Formula; Case; Method; Remark; Result
InGaZnO4 (amorphous, bare surface); Ga atom (bonded to 2 C, and to O of the surface) of intact adsorbed GaEt3, coverage 0.86 per nm²; r2SCAN on r2SCAN+rVV10 geometries; "one small patch, and a learned potential made the glass; partly dissociated, with a bond stretched by over 18%; at best metastable, as a reacted form is lower"; "ground-state Bader charge of Ga 1.33 e; Bader charge on Ga in the core-hole state, including the charge of the hole 1.57 e; change in adsorbate Bader electron population from the ground state to the core-hole state (overestimates electron transfer) 0.23"
beta-Ga2O3; As_O, charge -1, on the O site with 3 Ga at 1.84 to 1.94 Å; r²SCAN; -; "Q_Ga (Bader, single atom at r = 2.2 Å from the defect centre) 1.57 e; average Bader charge of 2 Ga atoms 2.3 Å from the defect center 1.71 e; average Bader charge of 2 Ga atoms 2.7 Å from the defect center 1.87 e; average Bader charge of 3 O atoms 2.8 Å from the defect center -1.30 e; Q_O (Bader, single atom at r = 2.9 Å from the defect centre) -1.31 e; Q_O (Bader, single atom at r = 3.0 Å from the defect centre) -1.31 e"
GaN; (As_N–V_N) defect complex, charge +1; r²SCAN; -; "Q_Ga (Bader, single atom at r = 3.7 Å from the defect centre) 1.42 e; Q_N (Bader, single atom at r = 4.1 Å from the defect centre) -1.59 e; average Bader charge of 2 N atoms 4.2 Å from the defect center -1.60 e; Q_N (Bader, single atom at r = 4.7 Å from the defect centre) -1.60 e"
GaAs; (Si_As–H_i) defect complex, charge 0; r²SCAN; -; "Q_Ga (Bader, single atom at r = 2.5 Å from the defect centre) 0.71 e; Q_Ga (Bader, single atom at r = 2.6 Å from the defect centre) 0.51 e; average Bader charge of 2 Ga atoms 2.7 Å from the defect center 0.51 e; average Bader charge of 2 As atoms 3.7 Å from the defect center -0.66 e; Q_As (Bader, single atom at r = 3.8 Å from the defect centre) -0.66 e; average Bader charge of 4 As atoms 4.0 Å from the defect center -0.66 e"